Calculated properties

We ran optB88-vdW on Zr4SeS [No. 12] (remark: doubtful: it includes the strain energy of another functional's geometry) and found that its mixing energy relative to Zr2S and Zr2Se in the P63/mmc structure is 11.63 meV/atom.